Calculations on magnesium incorporated on the silicon sublattice (MgSi) in 3C-silicon carbide (3C polytype, charge +1, spin 3/2, about Td symmetry, nucleus: C with 3 Si at 1.86 Å and 1 Mg at 2.13 Å, with the most spin, mean of 4 alike) with r²SCAN on HSE06 geometries (remark: in a test radical the isotropic part was over 25% off the all-electron value) yield an isotropic ¹³C hyperfine coupling constant of 21.5 MHz and a ¹³C anisotropic hyperfine parameter b (A∥ = a + 2b) of 13.8 MHz.